DFT results

## ZrNb3Mo2N6 (#156)
PET-OMAD-S (machine-learned potential) results
average volume per atom: 10.6 Å³ per atom

## Ti5Al2C3 MAX phase, ε_biax = +2% in the (0001) plane
DFT-LDA results
average volume per atom: 13.0 Å³ per atom

## Cr2CN (#187), -3% strain applied along the [0001] axis
GGA-PBE results
a-axis lattice constant: 2.719 Å
unit-cell edge length c: 10.09 Å
density: 6.686 g/cm^3
average nearest-neighbor distance: 2.010 Å
shortest C nearest-neighbour distance: 2.016 Å
longest C bond length in the first coordination shell: 2.018 Å

## SrZrO3 (#62), -1.5% strain applied along the [010] axis
PET-OMat-S+D3(BJ) (machine-learned potential) results
E_strained − E_unstrained: 2.253 meV/atom
uniaxial stress σ (positive in tension): -3.522 GPa

## Cd3SeTe2 (C222), -3% biaxial strain in the (100) plane
GGA-PBE results
average volume per atom: 29.2 Å³ per atom

## In3AlN4 (#6)
PBE0@PBE results
calculated band gap: 2.00 eV

## HgZnSe2 (#156), ε_biax = +2% in the (0001) plane
GGA-PBE results
average volume per atom: 27.7 Å³ per atom

## CdZnNbVO7 (#1)
GGA-PBE results
effective mass of electrons: 1.83 mₑ